PBEsol on HSE06 geometries run on SiO2/Si(001) (model 2), Si dangling bond (backed by three Si, a centre of the Pb family) (charge -1; 0.9 Å into the Si from the interface; nearest its centre are Si at 0.0 Å, Si at 2.3 Å and Si at 2.4 Å) in a stack (remark: atoms' shifts narrowly missed their lab check; one small model of the interface) finished: initial-state Si 2p BE with the defect minus that without it, for one atom 0.0 Å from the defect center = -1.01 eV, initial-state Si 2p BE with the defect minus that without it, for one atom 2.3 Å from the defect center = -0.48 eV, change in Si 2p binding energy on introducing the defect (initial-state model, single atom, lower in value of 2 kinds of site 2.4 Å from the defect centre) = -0.61 eV, defect-induced chemical shift of the silicon 2p binding energy (initial state, one atom, higher-valued of 2 environments at 2.4 Å from the defect centre) = -0.48 eV, initial-state O 1s BE with the defect minus that without it, for one atom 3.3 Å from the defect center = -0.37 eV, mean initial-state O 1s core-level shift (CLS) in binding energy due to the defect for 2 atoms at 3.4 Å from its centre (lower in value of 2 inequivalent sets there) = -0.54 eV